MgCdCu2O4 (P3m1) / SevenNet-0 (machine-learned potential) / minimum optical phonon frequency ω_min at the Γ point (imaginary modes negative) 61.89 1/cm
Ba2ZrPbO6 (P4/mmm, no. 123), +2.4% biaxial strain in the (001) plane / SevenNet-l3i5 (machine-learned potential) / minimum optical phonon frequency ω_min at the Γ point (imaginary modes negative) -52.07 1/cm
TlRbSn2I6 (P4/mmm, no. 123) / PBE+D3(BJ) / minimum optical phonon frequency ω_min at the Γ point (imaginary modes negative) -55.82 1/cm
La2RuAlO6 (P4/mmm, no. 123) / MACE-MPA-0 (machine-learned potential) / minimum optical phonon frequency ω_min at the Γ point (imaginary modes negative) 18.21 1/cm
Ba2NBr (R-3m, no. 166) / DFT (PBEsol) / minimum optical phonon frequency ω_min at the Γ point (imaginary modes negative) 61.97 1/cm
In2ScAlO6 (R-3) / SevenNet-l3i5 (machine-learned potential) / minimum optical phonon frequency ω_min at the Γ point (imaginary modes negative) 107.5 1/cm
indium monosulfide (C2/m, no. 12) / DFT-LDA / minimum optical phonon frequency ω_min at the Γ point (imaginary modes negative) 53.03 1/cm
ScFe2 (Fd-3m, no. 227) / SevenNet-l3i5 (machine-learned potential) / minimum optical phonon frequency ω_min at the Γ point (imaginary modes negative) 155.4 1/cm
ordered AlP0.5Sb0.5 (R3m, no. 160), at 8 GPa / DFT (r2SCAN) / minimum optical phonon frequency ω_min at the Γ point (imaginary modes negative) 65.16 1/cm
ordered MgS0.5Se0.5 (P-4m2, no. 115) / DFT (PBEsol) / minimum optical phonon frequency ω_min at the Γ point (imaginary modes negative) 96.65 1/cm
delafossite LuAgO2 (R-3m), +0.5% uniaxial strain along [11-20] / PET-OMat-S (machine-learned potential) / minimum optical phonon frequency ω_min at the Γ point (imaginary modes negative) 74.83 1/cm
marcasite-type FeSe2 (Pnnm), -1% biaxial strain in the (010) plane / SevenNet-l3i5 (machine-learned potential) / minimum optical phonon frequency ω_min at the Γ point (imaginary modes negative) 120.7 1/cm
Fe2PtPd (Pmmm, no. 47) / PET-OMat-S (machine-learned potential) / minimum optical phonon frequency ω_min at the Γ point (imaginary modes negative) 88.70 1/cm
YScInN3 (P3m1, no. 156), +1.2% shear strain between [11-20] and [0001] / DFT (PBE) / minimum optical phonon frequency ω_min at the Γ point (imaginary modes negative) 95.74 1/cm
ZrPCl (P3m1, no. 156), -2.4% biaxial strain in the (0001) plane / DFT-LDA / minimum optical phonon frequency ω_min at the Γ point (imaginary modes negative) 146.8 1/cm
HfSSe (P2/m, no. 10), +2.25% biaxial strain in the (100) plane, other dimensions held / PET-OMat-S+D3(BJ) (machine-learned potential) / minimum optical phonon frequency ω_min at the Γ point (imaginary modes negative) 55.98 1/cm
Sr2ZnN2 (I4/mmm), +1% biaxial strain in the (001) plane / DFT (PBEsol) / minimum optical phonon frequency ω_min at the Γ point (imaginary modes negative) 110.3 1/cm
Y3Sc4InN8 (Pmmm, no. 47) / PET-OMat-S (machine-learned potential) / minimum optical phonon frequency ω_min at the Γ point (imaginary modes negative) 46.36 1/cm
HfTaSi2 (Pmmm, no. 47) / MACE-MPA-0 (machine-learned potential) / minimum optical phonon frequency ω_min at the Γ point (imaginary modes negative) -92.29 1/cm
Y2GeSnO7 (Cm, no. 8) / MACE-MPA-0 (machine-learned potential) / minimum optical phonon frequency ω_min at the Γ point (imaginary modes negative) 80.58 1/cm
TaSe2, sheet, +1.5% uniaxial strain along a shortest lattice vector / MACE-MPA-0 (machine-learned potential) / minimum optical phonon frequency ω_min at the Γ point (imaginary modes negative) 126.7 1/cm
InGaAlP3 (P3m1, no. 156), -2.25% uniaxial strain along [1-100] / PET-OMAD-S (machine-learned potential) / minimum optical phonon frequency ω_min at the Γ point (imaginary modes negative) 52.29 1/cm
ordered Na0.5Li0.5Ta0.5Nb0.5O3 (R3, no. 146) / MACE-MPA-0 (machine-learned potential) / minimum optical phonon frequency ω_min at the Γ point (imaginary modes negative) 122.5 1/cm
Li2Pd3SN8 (R-3m, no. 166) / MACE-MPA-0 (machine-learned potential) / minimum optical phonon frequency ω_min at the Γ point (imaginary modes negative) 32.22 1/cm